Simulation summary

When In2Se5Sn [P1] is calculated with v2-sregTM, the calculated min. direct gap is 1.253 eV.
We ran evGW0@r²SCAN on BeMg3Se4 [I-42m] and found that its calculated min. direct gap is 4.597 eV.
We ran HSE on BiIrZr [F-43m] and found that its calculated min. direct gap is 0.921 eV.
We ran HSE on CuGa2AsS2 [I-4m2] and found that its calculated min. direct gap is 1.139 eV.